{"compound": "triclinic Ni10MoV", "space_group": "P-1", "method": "LDA (VWN)", "remark": "doubtful: it includes the strain energy of another functional's geometry", "ΔH_mix relative to VNi5 (C2/m) and MoNi5 (C2/m) [meV atom⁻¹]": 0.711}